Computed values

## amorphous In-Zn-O with In:Zn = 2:1, O atom (bonded to 2 In and 2 Zn at 1.90 to 2.46 Å), defect-free quenched configuration #8
HSE06 on r2SCAN geometries results
remark: such values missed their lab check; a learned potential made the glass
¹⁷O quadrupole coupling C_Q (eQV_zz/h): 3.39 MHz

## amorphous In-Ga oxide (In:Ga = 1:5), O atom (bonded to 3 Ga; to 4 Ga without the defect; 3.79 Å from the defect) at an O vacancy holding one H (charge +1; as H on metal; the missing O was bonded to 3 Ga; nearest metals Ga at 1.8 Å, Ga at 2.0 Å, Ga at 2.1 Å, Ga at 3.1 Å and Ga at 3.6 Å)
HSE06 on r2SCAN geometries results
remark: such values missed their lab check; a learned potential made the glass
¹⁷O quadrupole coupling C_Q (eQV_zz/h): 5.43 MHz